Calculated properties

amorphous HfO2 film on a monolayer of WS2, Hf atom (bonded to 5 O at 1.97 to 2.11 Å; 3.2 Å from the defect's centre; 2.1 Å into the amorphous HfO2 from the interface) at an O dangling bond (backed by one Hf) (charge +1; 2.5 Å into the amorphous HfO2 from the interface) in a stack; PBEsol ΔSCF on HSE06+D3(BJ) geometries (remark: atoms' shifts narrowly missed their lab check; one small model of the interface; atoms move off their sites; the frozen core made Hf's shifts 21% too large in test molecules); core-level shift (CLS) of Hf 4f from its mean binding energy inside the pristine (defect-free) amorphous HfO2 -0.11 eV; initial-state term of the Hf 4f XPS chemical shift, measured from the mean peak position within the amorphous HfO2 layer of the model without the defect -0.11 eV; core-hole screening part of the hafnium 4f XPS peak shift from the mean position inside the defect-free amorphous HfO2 layer 0.00 eV
(001) silicon with HfO2 over a nitrogen-containing SiO2 interlayer, Hf atom (bonded to 6 O at 1.93 to 2.24 Å; 1.3 Å into the amorphous HfO2 from the SiO2/HfO2 interface nearest the channel's lower face) in a stack; PBEsol ΔSCF on HSE06 geometries (remark: atoms' shifts narrowly missed their lab check; one small model of the interface; a final state kept from drawing electrons into an empty level; the frozen core made Hf's shifts 21% too large in test molecules); Hf 4f chemical shift from the average binding energy in the bulk-like region of the amorphous HfO2 0.07 eV; initial-state Hf 4f CLS (vs. a-HfO2 interior average) -0.08 eV; final-state contribution to the Hf 4f core-level shift relative to the mean line inside the amorphous HfO2 0.15 eV